Simulation summary

Task: estimate the transition-state theory on HSE06-D3(BJ)//r²SCAN+rVV10 result for Mo(CO)6 adsorbed on a full inhibitor layer of butylphosphonic acid (bound by BuPO3H2 + OH* → PC4H10O3* + H2O; 3.4 per nm²), less one molecule per cell, on amorphous SiO2 with 4.1 OH per nm² (1.45 nm² cell, gas at 10 Pa) (remark: not checked against measurements; one patch of a glass that a learned potential made; the slab has a lower form; with estimated vibrations).
Answer: log10(θ) at adsorption-desorption equilibrium for the intact molecule, 250 °C, reactions ignored -4.6

Task: estimate the transition-state theory on PBE0-D3(BJ) result for the gas-phase reaction Si(iPr)Cl3 → SiHCl3 + propene (remark: not checked against measurements).
Answer: common logarithm of the unimolecular rate coefficient in the high-pressure limit (s⁻¹), 200 °C -23.8, common logarithm of the unimolecular rate coefficient in the high-pressure limit (s⁻¹), 300 °C -17.4 and common logarithm of the unimolecular rate coefficient in the high-pressure limit (s⁻¹), 400 °C -12.9